First-principles data

Bi2OS2, Sn(Bi) (4-fold site) in a sheet, on 1 of 8 sublattice sites; HSE03 (remark: doubtful); work function 4.90 eV
Co, (110) film, about 8 Å thick; DFT (r2SCAN); work function 4.54 eV
tetragonal CuO2Sn (space group P4mm), 2D form, 2-layer slab; PBE+D3 (remark: doubtful); work function 4.81 eV
orthorhombic PRu(100) (space group Pnma), 5.5 Å thick film; DFT-PBEsol; work function 5.06 eV
monoclinic GeSiTi(001) (space group C2/c), 4.4 Å thick film; DFT (LDA); work function 4.04 eV
monoclinic Hf4SnZn(010) (space group C2/m), 3.6 Å thick film; DFT (LDA); work function 3.39 eV
orthorhombic C3Hf2Ti(001) (space group Immm), 19.1 Å thick film; DFT-PBE; work function 3.30 eV
orthorhombic MoNb2W(010) (space group Cmm2), 6.9 Å thick film; DFT-PBEsol; work function 4.33 eV
Rh, film, in (11-20) orientation,, t ≈ 8 Å, outermost Rh atoms replaced with Co; DFT-PBE; work function 4.46 eV
CoNiAl2 (space group P21), (001) surface, 18.3 Å film; vdW-DF-cx; work function 4.59 eV
PdTeSe (space group P3m1), (11-20) surface, 7.8 Å film; DFT (r2SCAN); work function 4.75 eV
NZr, film, in (10-10) orientation,, t ≈ 8 Å, outermost Zr atoms replaced with Ti; DFT-PBE; work function 3.12 eV